1. Ni3Co3Cu2 (P4mm): SevenNet-0 (machine-learned potential) (remark: without LO-TO splitting) highest-frequency Γ mode without LO–TO splitting 260 cm⁻¹
2. As2STe2, 2D form: MACE-MPA-0 (machine-learned potential) (remark: without LO-TO splitting) highest-frequency Γ mode without LO–TO splitting 239 cm⁻¹
3. TiZrBa2O6 (Fm-3m), (001)-plane biaxial strain: -2%: r2SCAN (remark: without LO-TO splitting) highest-frequency Γ mode without LO–TO splitting 822 cm⁻¹
4. Al2Ga3InN6 (P3m1): PET-MAD-S 1.6 (machine-learned potential) (remark: without LO-TO splitting) highest-frequency Γ mode without LO–TO splitting 791 cm⁻¹